DFT results

crystal & symmetry & system & method & remark & result & measured \\
\hline
CaB2C2 & I4/mcm & - & r2SCAN with HSE06 band edges & - & p-type doping limit above the VBM -0.20 eV; n-type pinning energy below the conduction band minimum -1.95 eV & - \\
CuZnGaSe3 (010) surface & Cm & CuZnGaSe3-terminated, with CuZnGaSe3 beneath, from the bulk band edges & HSE06 hybrid DFT & - & ionisation energy 5.44 eV & - \\
β-Si3N4 & P6_3/m & defect pair of a N vacancy and a C dopant on a N site (V_{N}–C_{N}) & HSE06 hybrid DFT & shallow levels aren't counted & most positive stable net charge 2 e; most negative thermodynamically stable charge state -3 e & - \\
C18H6F6N2O4 & P2_1/c & O vacancy (V_{O}), site 4e at 0.18 0.66 0.31, in equilibrium with the phases into which the crystal would decompose & r2SCAN+rVV10 with HSE06 band edges & - & midgap formation energy 1.06 eV & - \\
orthorhombic LaS2 (201) surface & - & S-terminated, with S and 2 S beneath, from the bulk band edges & HSE06 hybrid DFT & - & electron affinity χ 3.86 eV & - \\
HgCd2S3 & Cc & S vacancy (V_{S}), site 4a at 0.37 0.42 0.12 & DD-RSH-CAM & further charges may be stable & (2+/0) CTL above the VBM 1.36 eV; (2+/0) CTL below the CBM 0.57 eV & - \\
BaCa2MgSi2O8 (01-11) surface & P-3 & terminated by a half-occupied layer of BaCa2, with O beneath & r2SCAN meta-GGA & - & surface energy per unit area 1.13 J/m² & - \\
Mn7ZnN2 (100) surface & P4/mmm & Mn3Zn-terminated, with Mn4N2 beneath & r2SCAN meta-GGA & - & work function 4.36 eV & - \\
ScAl3C3 & P6_3/mmc & Zr dopant on a Sc site (Zr_{Sc}) & HSE06 hybrid DFT & - & (+/0) CTL above the VBM 0.74 eV; (+/0) CTL below the CBM 0.00 eV & - \\
InSbSe & Cm & Br dopant on a Se site (Br_{Se}), site 2a at 0.89 0 0.22, in the growth that favours it most & r2SCAN+rVV10 with HSE06 band edges & - & formation energy E_f of the defect with charge +1 for a Fermi level at the top of the valence band -0.13 eV; formation energy E_f of the defect with charge -1 for a Fermi level at the top of the valence band 2.45 eV; formation energy E_f of the defect with charge -2 for a Fermi level at the top of the valence band 4.24 eV; formation energy E_f of the defect with charge -3 for a Fermi level at the top of the valence band 6.25 eV & - \\
La15GdO24 (21-1) surface & C2 & terminated by 3 O, with 3 O and 6 O beneath, from the bulk band edges & HSE06 hybrid DFT & - & electron affinity χ 1.03 eV & - \\
rhombohedral BaBiO3 & - & - & r2SCAN meta-GGA & - & E_hull 0.0 meV/atom; cohesive energy 4.56 eV atom⁻¹; theoretical density 7.90 g/cm3; formation energy per atom including spin-orbit coupling -1.896 eV atom⁻¹ & BaBiO3 (orthorhombic): density 7.88 g/cm³ \\
BaMo2O2(P2O7)2 (010) surface & P2_1/c & terminated by a half-occupied layer of O, with a half-occupied layer of O, MoP, O, O, O, O, P, O, O, Ba, O, O, P, O, O, O, O, MoP, 2 O, 2 O and MoP beneath, from the bulk band edges & HSE06 hybrid DFT & - & electron affinity χ 4.54 eV & - \\
L21 Ni2MnSb & - & - & r2SCAN meta-GGA & - & magnitude of the Ni spin magnetic moment with spin-orbit coupling 0.19 μB; magnitude of the Mn spin magnetic moment with spin-orbit coupling 3.86 μB; total spin magnetic moment with spin-orbit coupling 4.30 μB per formula unit & - \\
CuInGa4Se8 (001) surface & P-42m & terminated by a half-occupied layer of Cu, with 2 Se beneath & r2SCAN+rVV10 & - & surface energy per unit area 0.39 J/m² & - \\
Zn3TeS2 & Cc & Te on Zn's site, site 4a at 0.04 0.4 0.03 & DD-RSH-CAM & - & (-/2-) CTL above the VBM 2.19 eV; (-/2-) CTL below the CBM 0.89 eV & - \\
LaCo0.5V0.5O3 & Pnma & disordered solid solution & r2SCAN+U & - & formation energy -2.97 eV atom⁻¹ & - \\
O-form P2O5 & - & O vacancy (V_{O}), site 16b at 0.08 0.31 0.02 & r2SCAN with HSE06 band edges & further charges may be stable & emission FWHM at 300 K for electron capture in charge state +2 1.04 eV & - \\
wurtzite GaN & - & diffusion of the Ge_{Ga}-V_{Ga} complex, doubly negative & RPA+ on HSE06's orbitals & this method missed its lab check & migration energy barrier E_m within the (0 0 1) plane 2.65 eV & - \\
ErTiSi (101) surface & P4/nmm & terminated by a half-occupied layer of Si, with Ti beneath & r2SCAN meta-GGA & - & work function 4.56 eV & - \\
Nb2Se9 & P-1 & O dopant on a Se site (O_{Se}), site 2i at 0.46 0.3 0.64, in the growth that favours it most & r2SCAN+rVV10 with HSE06 band edges & - & formation energy E_f of the defect with charge +1 for a Fermi level at the top of the valence band 1.91 eV; formation energy E_f of the defect with charge 0 for a Fermi level at the top of the valence band 2.15 eV; formation energy E_f of the defect with charge -1 for a Fermi level at the top of the valence band 2.83 eV; formation energy E_f of the defect with charge -2 for a Fermi level at the top of the valence band 3.92 eV & - \\
LiCuVO4 & Imma & (121) surface, ending in O over half a plane of Li and 3 O & r2SCAN meta-GGA & - & onset of empty surface states below the bulk CB edge 0.42 eV; direction-averaged surface stress (tensile positive) 2.2 N/m & - \\
CaCu5-type LaNi5 & P6/mmm & (10-11) surface, ending in half a plane of Ni over Ni and LaNi2 & r2SCAN meta-GGA & - & surface energy per unit area 1.95 J/m² & - \\
LiTbSe2 & R-3m & interstitial H, in the growth that favours it most & r2SCAN with HSE06 band edges & - & midgap formation energy 1.72 eV & - \\
Ca5MgZn2 (001) surface & I4/mcm & Mg-terminated, with 2 Ca beneath and, on the other side, terminated by 2 Ca, with CaZn2 beneath & r2SCAN meta-GGA & - & surface energy γ̄ (mean of top and bottom surfaces) 0.57 J/m²; mean direction-averaged surface stress (tensile positive) 0.1 N/m & - \\
MgBeSn2As4 & I-4 & Sn-on-Mg antisite defect (Sn_{Mg}), in the growth that favours it most & r2SCAN+rVV10 with HSE06 band edges & further charges may be stable & midgap formation energy 0.47 eV & - \\
YPd5Ga2 (101) surface & I4/mmm & terminated by a half-occupied layer of Pd, with Pd and Ga beneath & r2SCAN meta-GGA & - & direction-averaged surface stress (tensile positive) 1.7 N/m & - \\
orpiment (As2S3) & P2_1/c & Pr dopant on an As site (Pr_{As}), site 4e at 0.1 0.31 0.23 & r2SCAN+rVV10 with HSE06 band edges & further charges may be stable; 4f levels left out & (2+/0) CTL above the VBM 0.73 eV; (2+/0) CTL below the CBM 1.99 eV; (0/-) CTL above the VBM 2.27 eV; (0/-) CTL below the CBM 0.45 eV & - \\
Mo0.5Ta0.5 & Im-3m & disordered solid solution & r2SCAN meta-GGA & - & formation energy -0.12 eV atom⁻¹ & - \\
Sc3InS6 & R3 & Cr dopant on a Sc site (Cr_{Sc}), site 3a at 0 0 0.2 & r2SCAN with HSE06 band edges & - & emission FWHM at 300 K for hole capture in charge state -1 0.34 eV & - \\
Ba2P7Cl (010) surface & P2_1/m & terminated by a half-occupied layer of P, with P, Ba2P3Cl, P, 2 P and P beneath, from the bulk band edges & r2SCAN+rVV10 & - & electron affinity χ 3.26 eV & - \\
LiNbO3-type MgTiO3 & - & interstitial Ti (Ti_{i}) & HSE06 hybrid DFT & - & (4+/3+) CTL above the VBM 2.91 eV; (4+/3+) CTL below the CBM 2.20 eV; (3+/2+) CTL above the VBM 3.57 eV; (3+/2+) CTL below the CBM 1.54 eV & - \\